First-principles data

r2SCAN gives the (213) twin boundary in C11b MoSi2 (remark: not checked against measurements) a grain boundary energy per unit area of 1.096 J m-2 and an area-normalized excess volume of 0.08 Å.
rev-vdW-DF2//r²SCAN+rVV10 gives atomic Cl adsorbed on 4H-SiC(0001), with one H on each top Si atom (coverage 1.02 per nm², reacted: HCl (with H from the surface, unbound)) (remark: not checked against measurements; other products may be lower) an E_ads for reactive adsorption from the gas phase (negative if exothermic) of -0.95 eV.
r2SCAN predicts that an O atom (bonded to 1 In, 1 Ga and 2 Zn; 3.15 Å from the defect) at interstitial H (charge -1; as H on metal; nearest metals Zn at 1.7 Å, Zn at 1.7 Å, Zn at 2.7 Å, In at 2.9 Å and Zn at 3.0 Å) in amorphous InGaZnO_x (In/Ga/Zn molar ratio 1/1/2) (remark: such values missed their lab check; a learned potential made the glass; usually not the lowest form at this charge) has a nuclear quadrupole coupling constant C_Q of ¹⁷O of -4.27 MHz and an EFG asymmetry parameter η of 0.57.
PBEsol gives C15 ZrMo2 (Fd-3m, #227) (remark: not checked against measurements) a ρλ at constant λ of 11.4 ×10⁻¹⁶ Ω m².
HSE06-D3(BJ)//r²SCAN+rVV10 predicts that the reaction O-H* + Ru(EtCp)2 → O-Ru(EtCp)* + EtCpH (Ru(EtCp)2 = bis(ethylcyclopentadienyl)ruthenium) at a full inhibitor layer of butanethiol (bound by BuSH + OH* → C4H9S* + H2O; 3.1 per nm²), less one molecule per cell, on OH-terminated amorphous Ta2O5 (4.7 OH nm⁻²) (1.27 nm² supercell) (remark: not checked against measurements; one patch of a glass that a learned potential made; the slab has a lower form) has a reaction energy before product desorption, relative to the separated reactants of -0.15 eV and a reaction energy from the separated reactants to the separated products of 0.98 eV.
PBE0-D3(BJ)//ωB97X-D3(BJ) predicts that gaseous MoEt⁻ (quintet, anion of: ethylmolybdenum) (remark: the singlet is spin-contaminated, so the true gap may differ much) has an E(singlet) − E(quintet) of 0.80 eV.
HSE06-D3//r²SCAN+rVV10 predicts that XeF2 adsorbed on bare Si(100), with buckled dimers (p(2×2)) (coverage 0.85 per nm², reacted: split into Xe (unbound) and 2 × F (on Si), 2 Xe-F bonds opened) (remark: the same calculation in r2SCAN+rVV10 missed its lab check) has an E_ads for reactive adsorption from the gas phase (negative if exothermic) of -8.51 eV.
harmonic transition-state theory on rev-vdW-DF2 gives the elementary step Nb(CH3)2* + * → Nb(CH2)(CH3)* + H* on NbSi2(10-12) with Si termination (remark: this method missed its lab check on barriers) a common logarithm of the rate constant of the back reaction in s⁻¹ per site, at 300 °C and unit coverages of 2.5.
r2SCAN predicts that an O atom (neighbours Zn at 1.91 Å (which has 3 O), Zn at 2.01 Å (4 O), Zn at 2.05 Å (4 O), Zn at 2.08 Å (4 O); 3.82 Å from the defect) at an O vacancy holding one H (charge 0; as H on metal; the missing O was bonded to 5 Zn; nearest metals Zn at 2.0 Å, Zn at 2.2 Å, Zn at 2.2 Å, Zn at 2.4 Å and Zn at 2.4 Å) in amorphous Ga-Zn oxide (Ga:Zn = 1:5) (remark: a learned potential made the glass; it may ionize in a larger cell; this form is never the stable one in HSE06) has a s-orbital spin population in the atom's PAW sphere of 0.005 electrons and a p-electron spin moment of the atom within its PAW sphere of 0.051 electrons.
PBEsol on rescaled r²SCAN geometries gives a neutral Ir-site vacancy in IrAl (Pm-3m, #221) (μ_Ir taken from the elemental phase) (remark: not checked against measurements; the real crystal is probably full of vacancies, unlike this ideal one) a formation energy of 0.66 eV.
RPBE//rev-vdW-DF2 predicts that the reaction Ti(N(CH3)2)2Cl2* + H* → Ti(N(CH3)2)Cl2* + HN(CH3)2* on Al-terminated γ-TiAl(110) has an activation energy relative to the separately adsorbed reactants of 1.45 eV.
PBEsol ΔSCF on r²SCAN+rVV10 geometries gives a W atom (in ClW; bonded to Cl, and to 4 Mo of the surface) of reacted WCl5 (split into ClW (on Mo) and 4 × Cl (on Mo)) on bare Mo(110) (coverage 0.89 per nm²) (remark: not checked against measurements; other products may be lower; less sure for a transition metal in a compound) a W 4f7/2 binding energy shift relative to W bonded to 6 F in gas-phase WF6, with the work function of the adsorbate-free surface added of -9.47 eV.